First-principles data

| Crystal | System | Functional | CQ(¹¹⁵In) [MHz] | N↑ − N↓ in the atom's Voronoi cell [electrons] |
|---|---|---|---|---|
| c-indium(III) oxide | (Ga_In–Mo_In) defect complex, charge +1, spin 1, on the In site with 6 O at a mean 2.18 Å and the In site with 6 O at a mean 2.19 Å, about C1 symmetry, nucleus: In with 6 O at 2.11 to 2.28 Å, 3.38 Å from the atom with the most spin | r²SCAN on HSE06 geometries | -88.3 | 0.007 |